Calculated properties

* Zn at the Σ9 (221)[1-10] symmetric tilt grain boundary in fcc Rh, one solute atom per 0.87 nm²: r²SCAN (remark: not checked against measurements; the host has moments that may be an artifact) ΔE_seg,FS from substitutional bulk Rh, minimum-energy site on either fracture surface, negative if bound -0.80 eV